Simulation summary

With DFT-r2SCAN, we obtain for Li2EuPb [Fm-3m] a maximum magnetic moment on an individual atom of 6.93 μ_B, a Js of 0.00 T, an absolute spin polarisation at the Fermi level of 0.0 % and a ferromagnetic stabilization energy relative to the lowest competing magnetic order of -4 meV per magnetic atom. With DFT-r2SCAN, we obtain for Mn₄Bi₃As (manganese bismuth arsenide) [P6̄m2] (remark: the magnetic order is undecided) a maximum magnetic moment on an individual atom of 4.05 μ_B, a Js of 0.00 T, an absolute spin polarisation at the Fermi level of 0.0 % and a ferromagnetic stabilization energy relative to the lowest competing magnetic order of -1 meV per magnetic atom. Calculations on CaFeVO₄ (calcium iron vanadium oxide) [Pnma] with r²SCAN+U yield a maximum magnetic moment on an individual atom of 3.66 μ_B, a Js of 0.40 T and a ferromagnetic stabilization energy relative to the lowest competing magnetic order of -132 meV per magnetic atom. With DFT-r2SCAN, we obtain for AgCrSnS₄ (silver chromium tin sulfide) [Imma] a maximum magnetic moment on an individual atom of 2.77 μ_B, a Js of 0.00 T and a ferromagnetic stabilization energy relative to the lowest competing magnetic order of -17 meV per magnetic atom. With DFT-r2SCAN, we obtain for Na₂Cu₃MgO₆ (sodium copper magnesium oxide) [P1̄] a maximum magnetic moment on an individual atom of 0.60 μ_B, a Js of 0.00 T and a ferromagnetic stabilization energy relative to the lowest competing magnetic order of -5.9 meV per magnetic atom. With DFT-r2SCAN, we obtain for MgTiNbSn intermetallic [Ama2] a maximum magnetic moment on an individual atom of 0.36 μ_B, a Js of 0.00 T, an absolute spin polarisation at the Fermi level of 0.0 % and a ferromagnetic stabilization energy relative to the lowest competing magnetic order of -2 meV per magnetic atom. With r²SCAN+U, we obtain for AgCoF₃ (silver cobalt fluoride) [R3̄c] a maximum magnetic moment on an individual atom of 2.64 μ_B, a Js of 0.00 T and a ferromagnetic stabilization energy relative to the lowest competing magnetic order of -33.7 meV per magnetic atom. Calculations on LiNi3Ga2O8 [R-3m] with DFT-r2SCAN yield a maximum magnetic moment on an individual atom of 0.86 μ_B, a Js of 0.26 T and a ferromagnetic stabilization energy relative to the lowest competing magnetic order of 4.4 meV per magnetic atom.